Calculated properties

According to r2SCAN meta-GGA, an O atom (bonded to 3 In and 1 Ga; to 2 In and 1 Ga without the defect; 2.70 Å from the defect) at interstitial H (charge -1; as H on metal; nearest metals Zn at 1.7 Å, In at 1.9 Å, In at 3.4 Å, Zn at 3.5 Å and Ga at 3.5 Å) in reduced-density amorphous InGaZnO4 (ρ = 4.75 g cm⁻³) (remark: not checked against measurements; a learned potential made the glass; usually not the lowest form at this charge; includes a lasting rearrangement of the glass; without the cell's charged background, about 0.2 eV higher per unit of positive charge; with the core hole its sign may differ) has an initial-state ΔBE(O 1s) vs. the O mean in the defect-free film of -0.34 eV and an O 1s binding energy shift without final-state effects, relative to the same atom in the absence of the defect of -0.43 eV.
At the r2SCAN meta-GGA level, an O atom (bonded to 2 In and 1 Zn; 3.32 Å from the defect) at an O vacancy (charge +2; the missing O was bonded to 1 Ga and 2 Zn; nearest metals Zn at 2.4 Å, Ga at 2.5 Å, Zn at 2.7 Å, Zn at 3.0 Å and Zn at 3.4 Å) in amorphous In-Ga-Zn oxide (In:Ga:Zn = 5:1:3) (remark: not checked against measurements; a learned potential made the glass; includes a lasting rearrangement of the glass; without the cell's charged background, about 0.2 eV higher per unit of positive charge; with the core hole its sign may differ) shows an initial-state ΔBE(O 1s) vs. the O mean in the defect-free film of -0.26 eV and an O 1s binding energy shift without final-state effects, relative to the same atom in the absence of the defect of 0.03 eV.
At the r2SCAN meta-GGA level, an O atom (bonded to 3 Ga; 2.97 Å from the defect) at interstitial H (charge -1; as a hydroxyl; nearest metals Ga at 2.5 Å, In at 2.5 Å, Ga at 2.6 Å, Ga at 3.0 Å and Ga at 3.0 Å) in amorphous In-Ga-Zn oxide (In:Ga:Zn = 2:3:1) (remark: not checked against measurements; a learned potential made the glass; it may ionize in a larger cell; metals trap two of the electrons, and in HSE06 such forms are almost never as stable as charge +1; without the cell's charged background, about 0.2 eV higher per unit of positive charge; with the core hole its sign may differ) shows an initial-state ΔBE(O 1s) vs. the O mean in the defect-free film of 0.76 eV and an O 1s binding energy shift without final-state effects, relative to the same atom in the absence of the defect of -0.04 eV.
According to r2SCAN meta-GGA, an O atom (bonded to 2 In and 2 Ga; 3.42 Å from the defect) at an O vacancy (charge 0; the missing O was bonded to 1 In and 2 Ga; nearest metals Ga at 1.6 Å, Ga at 1.7 Å, In at 2.0 Å, Ga at 3.0 Å and Ga at 3.3 Å) in a-InGaZnO (In:Ga:Zn = 1:4:1) (remark: not checked against measurements; a learned potential made the glass; with the core hole its sign may differ) has an initial-state ΔBE(O 1s) vs. the O mean in the defect-free film of 0.15 eV and an O 1s binding energy shift without final-state effects, relative to the same atom in the absence of the defect of -0.05 eV.